crystal  symmetry  system  theory  remark  result
4H-SiC  -  C-site F neighboring Si-site vanadium, 4H polytype, charge +2, spin 1, on the hexagonal site of C and the quasi-cubic site of Si, about C1 symmetry, nucleus: C with 3 Si at 1.85 to 1.86 Å and 1 V at 1.99 Å, 1.99 Å from the atom with the most spin  HSE06 hybrid DFT  -  isotropic ¹³C hyperfine coupling constant -14.7 MHz; b(¹³C) (where A∥ = a + 2b) 0.18 MHz; atomic spin population (Voronoi partitioning) -0.018 electrons; s-projected spin magnetization within the atom's PAW sphere -0.005 electrons; l = 1 component of the spin population in the atom's PAW sphere -0.027 electrons
C  Fd-3m  W on C's site, charge 0, spin 1, about Td symmetry, nucleus: C with 4 C at 1.50 to 1.56 Å, 2.59 Å from the atom with the most spin, mean of 12 alike  r2SCAN on HSE06 geometries  in a test radical the isotropic part was over 25% off the all-electron value  isotropic ¹³C hyperfine coupling constant 27.1 MHz; b(¹³C) (where A∥ = a + 2b) 1.70 MHz